compound & space group & system & functional & remark & result \\
\hline
Ti$_{3}$ZnC$_{2}$ MAX phase & - & Mg-on-Ti substitution (Mg$_{Ti}$) (3-fold site), 1/24 substitution & HSE06 & - & energy of substitution 2.45 eV \\
Ba$_{4}$Zn$_{2}$In(10-11) slab & No. 166 & 9.8-Å-thick slab & r²SCAN & - & D(E) averaged from about 0.2 eV below to about 0.2 eV above E$_{F}$ 0.804 states/eV per atom \\
Hf3Zr4CN6 & P1 & neutral N vacancy (site 1 of 6), 28-atom cell, from the pure elements & PET-OMat-S (machine-learned potential) & - & formation enthalpy 3.50 eV \\
Ba$_{4}$Sr$_{3}$Ca$_{2}$(100) slab & No. 12 & 9.0-Å-thick slab & HISS+SOC & - & work function Φ 2.26 eV \\
ordered Sn$_{0.4}$Ge$_{0.6}$Te(010) slab & No. 8 & 4.3-Å-thick slab & HISS & - & IP 4.72 eV \\
CaPd$_{4}$Bi$_{2}$(100) slab & No. 136 & 4.0-Å-thick slab & HSE06 & doubtful: it includes the strain energy of another functional's geometry & surface energy 0.96 J/m^2 \\
SrCoGa5 & P4/mmm & Al substituting for Ga (12-fold site), 1 in 20 & PBEsol & - & D(E) averaged from about 0.4 eV below to about 0.4 eV above E$_{F}$ 0.421 states/eV per atom \\
Ca5Ag4Zn & P4/mmm & - & HSE06 & doubtful: it includes the strain energy of another functional's geometry & formation energy per atom -0.24 eV/atom \\
BiSeCl & No. 11 & - & rVV10 & - & bulk modulus B 25 GPa \\
CrIr$_{5}$ & No. 65 & - & PBEsol & - & net magnetization 0.13 μ_B/atom \\
MnPbTeO$_{6}$(11-20) slab & No. 149 & 10.2-Å-thick slab & HLE16 & not the ground state & IP 8.17 eV \\
CsCrVCl$_{6}$(11-20) slab & No. 149 & 6.2-Å-thick slab & HSE06 & - & largest single-site spin moment (m$_{max}$) 3.524 μB \\